| Compound | Symmetry | System | Method | Result |
|---|---|---|---|---|
| BaF2 | Fm-3m | fluorite-type structure, in tension along [110], other stresses relaxed | r²SCAN | volume change at 15% tensile strain 7.1 % |
| tantalum mononitride | P-62m, No. 189 | ε phase, (01-10)[2-1-10] shear, other stress components relaxed | r²SCAN | volumetric strain at a shear strain of 21% 0.8 %; volumetric strain at a shear strain of 24.5% 1.1 %; volumetric strain at a shear strain of 25.6% 1.2 %; volumetric strain at a shear strain of 28% 1.2 % |
| indium(III) nitride | P63mc, No. 186 | wurtzite, (0001)[1-100] shear, all other stress components relaxed | r²SCAN | volumetric strain at a shear strain of 36.8% -5.6 %; volumetric strain at a shear strain of 38.5% -6.2 % |
| trimolybdenum silicide | Pm-3n, No. 223 | Cr3Si prototype, [111] tensile loading, all other stresses zero | r²SCAN | volume change at 1% tensile strain 0.4 %; volume change at 2.5% tensile strain 1.0 %; volume change at 5% tensile strain 2.0 %; volume change at 7.5% tensile strain 3.1 %; volume change at 10% tensile strain 4.2 %; volume change at 12.5% tensile strain 5.3 % |